Crystal; Space group; System; Method; Relative coherence contribution to the lattice thermal conductivity at 300 K (BTE, machine-learned potential, mass of one element modified) [%]; Proportion of heat-carrying phonon scattering due to 4-phonon interactions at 300 K (Peierls-Boltzmann equation, machine-learning force field, one element assigned a different mass) [%]; Mean free path above which phonons carry half of the heat at 300 K (Boltzmann transport equation, machine-learned potential, altered mass for one element) [nm]
LaEr2In3O9 (lanthanum erbium indium oxide); P63cm; temperature: 300, mass of: La, mass: 209.0; Boltzmann equation in PET-OMat, on a structure that the potential relaxed and DFT didn't, with La's mass set to 209; 6; 4; 71.6